(110)-oriented Ca3MgIn4 surface in P4/mmm, 13.1 Å film by PBEsol (remark: doubtful: the cell's symmetry or starting geometry may have kept it from a lower structure) => electronic density of states near the Fermi level (within about 0.2 eV) 0.428 states/eV per atom
LaRhNiSnSb in Cmme, bismuth at the antimony position, 1 in 6 by MS1 (remark: doubtful: it includes the strain energy of another functional's geometry) => ΔE_sub 1.0 eV
(111)-oriented Sc6Ga2N surface in Fm-3m, 5.0 Å film by HSEsol => electron work function 4.1 eV
RuIrCu, (101)-oriented slab, about 10 Å thick, with Ag for the outermost Cu by v2-sregTM => electron work function 4.6 eV